Simulation summary

r2SCAN+rVV10 predicts that interstitial Co in MgHgZn2Se4 [I-42m] has a lattice volume expansion due to a single cobalt interstitial of 16.1 Å3 and a net cell magnetic moment change ΔM for one added Co atom of 1.07 μ_B.

r²SCAN predicts that Co_i in cubic Sc4C3 [I-43d] has a lattice volume expansion due to a single cobalt interstitial of 20.1 Å3 and a net cell magnetic moment change ΔM for one added Co atom of 1 μ_B.

r²SCAN gives Co_i in trigonal In2Al4O9 [P-3c1] (remark: with one Al atom pushed out of its site) a lattice volume expansion due to a single cobalt interstitial of 20.3 Å3.

r²SCAN predicts that Co_i in orthorhombic Fe6GaB2 [Immm] has a lattice volume expansion due to a single cobalt interstitial of 17.1 Å3 and a net cell magnetic moment change ΔM for one added Co atom of 1.74 μ_B.

r2SCAN+rVV10 predicts that Co_i in orthorhombic Cd2ZnSe2S [Cmc2_1] has a lattice volume expansion due to a single cobalt interstitial of 19.4 Å3 and a net cell magnetic moment change ΔM for one added Co atom of 1.92 μ_B.